Calculated properties

Compound & Case & Functional & Remark & Result \\
\hline
amorphous Si3N4 with 4.3 NH2 and 4.3 NH per nm² & reaction NH2* + H2O2 → OOH* + NH3 (surface group's replacement), 1.16 nm² cell & transition-state theory on rev-vdW-DF2//r2SCAN+rVV10 & not checked against measurements; its edge-sharing tetrahedra may be unusually reactive; one patch of a glass that a learned potential made & lg(k/s⁻¹) for passage over the barrier from the adsorbed state at 400 °C 4.0 \\
α-cristobalite SiO2(101) with 4.9 single silanols per nm² & etch step (*CH2)SiF3 + HF(g) + H2O(g) → *CH3 + H2O(g) + SiF4(g) (HF breaking the last Si-C back bond, with H2O as the proton's relay), 1.63 nm² cell & transition-state theory on rev-vdW-DF2//r2SCAN+rVV10 & r2SCAN+rVV10 missed its lab check on barriers & log10 of the rate constant in s⁻¹ for passage from the adsorbed state through the TS at 25 °C -16.9; log10 of the rate constant in s⁻¹ for passage from the adsorbed state through the TS at 250 °C -4.3; log10 of the rate constant in s⁻¹ for passage from the adsorbed state through the TS at 600 °C 2.5 \\